Simulation summary

r²SCAN+rVV10 gives one triplet O2 molecule in amorphous As2Se3 (at one cell's bottleneck, centred 1.79 Å from the nearest atom of the undisturbed glass, closest contact O to Se 2.81 Å, at the transition state) (remark: a learned potential made the glass; the search can miss sites where the gas takes an electron or reacts; a lower path may be missing; the top is approximate, as no saddle converged) a highest harmonic frequency from the guest-only partial Hessian of 1500 cm^-1, a rigid-host harmonic frequency ω of guest mode 2 (in descending order of frequency) of 190 cm^-1, a 3rd highest harmonic vibrational wavenumber of the guest in the rigid glass of 170 cm^-1, a 4th highest harmonic vibrational wavenumber of the guest in the rigid glass of 140 cm^-1 and a 5th highest harmonic vibrational wavenumber of the guest in the rigid glass of 90 cm^-1.

r2SCAN meta-GGA predicts that a freestanding 0.2 nm thick membrane with (112) surface orientation, made of diplatinum silicide [I4/mmm] (1 atomic layer) has a N(E<sub>F</sub>) of 0.376 states/(eV atom).